| compound | symmetry | case | functional | remark | result |
|---|---|---|---|---|---|
| MgAu2Bi | P4/mmm | (110) surface, 7.3 Å film | r²SCAN+D4 | - | electronic DOS in a window of about ±0.2 eV centered on the Fermi energy 0.365 states/eV per atom |
| Y3Sc2 | R-3m | (11-20) surface, 3.4 Å film | r²SCAN+SOC | - | electronic DOS in a window of about ±0.2 eV centered on the Fermi energy 2.406 states/eV per atom |
| orthorhombic W3B(010) surface | Cmcm | 13.8 Å thick film | OFR2 | - | electronic DOS in a window of about ±0.2 eV centered on the Fermi energy 0.610 states/eV per atom |
| Mg2LaZn2Sn2 | R-3m | - | optPBE-vdW | - | electronic DOS in a window of about ±0.2 eV centered on the Fermi energy 0.300 states/eV per atom |
| rhombohedral YNi2CuGa4(10-10) surface | R-3m | 5.8 Å thick film | N12 | - | electronic DOS in a window of about ±0.2 eV centered on the Fermi energy 0.441 states/eV per atom |
| MnPdP | P4/nmm | (100) surface, 9.1 Å film | HSE12s | - | electronic DOS in a window of about ±0.2 eV centered on the Fermi energy 0.334 states/eV per atom; spin polarization near EF 38.23 %; maximum site-projected spin moment 4.268 μB |
| tetragonal W2CoPt(100) surface | I4/mmm | 5.6 Å thick film | EV93 | doubtful | electronic DOS in a window of about ±0.2 eV centered on the Fermi energy 1.111 states/eV per atom |
| tetragonal Au2SiTe4(101) surface | I-42m | 5.2 Å thick film | r²SCAN+SOC | - | electronic DOS in a window of about ±0.2 eV centered on the Fermi energy 0.755 states/eV per atom |
| cubic Mn2FeSn(110) surface | F-43m | 8.4 Å thick film | DFT (LDA) | - | electronic DOS in a window of about ±0.2 eV centered on the Fermi energy 0.835 states/eV per atom; spin polarization near EF -33.86 %; maximum site-projected spin moment 4.147 μB |
| tetragonal Sc2BiO(100) surface | P4/nmm | 10.5 Å thick film | HSEsol | - | electronic DOS in a window of about ±0.2 eV centered on the Fermi energy 0.392 states/eV per atom |
| tetragonal Zr4NbZn5(110) surface | P4/mmm | 4.8 Å thick film | hybrid DFT (HSE06) | - | electronic DOS in a window of about ±0.2 eV centered on the Fermi energy 0.793 states/eV per atom |
| hexagonal Ga3Bi(0001) surface | P6_3/mmc | 9.2 Å thick film | DFT (PBEsol) | doubtful | electronic DOS in a window of about ±0.2 eV centered on the Fermi energy 0.389 states/eV per atom |
| tetragonal Ta8Pt(100) surface | I4/mmm | 9.6 Å thick film | optB88-vdW | - | electronic DOS in a window of about ±0.2 eV centered on the Fermi energy 1.137 states/eV per atom |
| Sc4SnC2Se | P-6m2 | - | r²SCAN+D3(BJ)+SOC | - | electronic DOS in a window of about ±0.2 eV centered on the Fermi energy 0.206 states/eV per atom |
| monoclinic Ca2LaCu4Ga2(110) surface | C2/m | 7.8 Å thick film | DFT (PBEsol) | - | electronic DOS in a window of about ±0.2 eV centered on the Fermi energy 0.700 states/eV per atom |
| tetragonal CaLa2O2(100) surface | I4/mmm | 8.2 Å thick film | hybrid DFT (HSE06) | doubtful | electronic DOS in a window of about ±0.2 eV centered on the Fermi energy 0.522 states/eV per atom |
| SrLa2Sn2 | P4/mbm | (100) surface, 9.0 Å film | SG4 | - | electronic DOS in a window of about ±0.2 eV centered on the Fermi energy 1.056 states/eV per atom |
| tetragonal TaTi2O6(001) surface | P4_2/mnm | 13.4 Å thick film | DFT (r2SCAN) | - | electronic DOS in a window of about ±0.2 eV centered on the Fermi energy 0.238 states/eV per atom; spin polarization near EF 82.24 %; maximum site-projected spin moment 0.502 μB |
| tetragonal CsCo2S2(100) surface | I4/mmm | 3.7 Å thick film | vdW-DF-cx+SOC | - | electronic DOS in a window of about ±0.2 eV centered on the Fermi energy 0.926 states/eV per atom; maximum site-projected spin moment 0.406 μB; largest single-atom μ_orb (magnitude) 0.056 μB |
| Pt5Pd4 | Immm | - | vdW-DF-cx | - | electronic DOS in a window of about ±0.2 eV centered on the Fermi energy 1.990 states/eV per atom |
| tetragonal BaIrNiSi2(100) surface | I-4m2 | 8.0 Å thick film | OFR2 | - | electronic DOS in a window of about ±0.2 eV centered on the Fermi energy 0.519 states/eV per atom |
| Mn3Sb | - | (111) film, about 9 Å thick, with Rh for the outermost Mn | hybrid DFT (HSE06) | - | electronic DOS in a window of about ±0.2 eV centered on the Fermi energy 0.303 states/eV per atom; spin polarization near EF -4.77 %; maximum site-projected spin moment 3.748 μB |
| ScFe4P2 | P42/mnm | (001) surface, 8.8 Å film | DFT (r2SCAN) | - | electronic DOS in a window of about ±0.2 eV centered on the Fermi energy 0.562 states/eV per atom; spin polarization near EF -50.15 %; maximum site-projected spin moment 2.848 μB |
| Mg3Pd2In | P4/mmm | - | DFT (LDA) | - | electronic DOS in a window of about ±0.2 eV centered on the Fermi energy 0.336 states/eV per atom |
| Pd6InBi2 | P-62m | - | hybrid DFT (HSE06) | - | electronic DOS in a window of about ±0.2 eV centered on the Fermi energy 0.149 states/eV per atom |
| FeIrGa | P-62m | (10-10) surface, 4.1 Å film | DFT (PBEsol) | - | electronic DOS in a window of about ±0.2 eV centered on the Fermi energy 1.027 states/eV per atom; spin polarization near EF -31.04 %; maximum site-projected spin moment 2.849 μB |
| CaCoNiSi2 | I-4m2 | - | r²SCAN+rVV10 | - | electronic DOS in a window of about ±0.2 eV centered on the Fermi energy 0.679 states/eV per atom |
| triclinic Ni8SnAs2(001) surface | P-1 | 18.0 Å thick film | HSE12s | - | electronic DOS in a window of about ±0.2 eV centered on the Fermi energy 0.400 states/eV per atom |
| Sc3BC3 | - | (110) film, about 12 Å thick (on the ordered crystal's own axes) | DFT (PBEsol) | - | electronic DOS in a window of about ±0.2 eV centered on the Fermi energy 0.288 states/eV per atom |
| tetragonal TiPtAuCu | I-4m2 | - | DFT (r2SCAN) | doubtful: the average over energy may be far from the value at the Fermi level itself, and can even change the other way | electronic DOS in a window of about ±0.2 eV centered on the Fermi energy 0.702 states/eV per atom |
| monoclinic TlNi3O6 | C2/m | - | BEEF-vdW | - | electronic DOS in a window of about ±0.2 eV centered on the Fermi energy 0.766 states/eV per atom |
| tetragonal Sr2SnSb2 | P4/mbm | - | DFT (r2SCAN) | doubtful | electronic DOS in a window of about ±0.2 eV centered on the Fermi energy 0.566 states/eV per atom |